{"formula": "gallium(III) arsenide", "case": "vanadium at the gallium position, charge -1, spin 3/2, about C3v symmetry, nucleus: As with 4 Ga at 2.44 to 2.45 Å, 6.31 Å from the atom with the most spin, mean of 3 alike", "xc": "HSE06", "remark": "rough, as it's sensitive to the k-mesh", "⁷⁵As NQCC [MHz]": -13.1, "asymmetry of the EFG tensor": 0.43}